the aqueous cleavage of the Sn-O bond of Sn(OH)3-OZn(OH)(H2O)2 (a cluster model of an oxide of In, Ga, Zn or Sn, such as IGZO or ITO) by acid hydrolysis with H3O⁺, 3 further explicit waters, etchant at 1 mol/L, hydrolysis | r²SCAN-D4/SMD//B3LYP-D4 (remark: this method missed its lab check; the change with temperature is unreliable; the metal has fewer neighbors than in many solids, so may react far more easily than its film; the metal may hold too few waters; ωB97M-V's barriers on metals are below measured ones; forms with a further bridge, which can be much lower, were left out) | log10 of the Eyring rate constant per bond (s⁻¹) at 80 °C and 1 M etchant 1.5 | log10 of the Eyring rate constant per bond (s⁻¹) at 160 °C and 1 M etchant 3.5
cubic Laves phase MgCu2 | PBEsol (remark: not checked against measurements) | combined area of the spin-up and spin-down Fermi surfaces 37.8 Å⁻² | average Fermi velocity 9.24 ×10⁵ m/s | density of states at the Fermi level 0.388 states/(eV atom)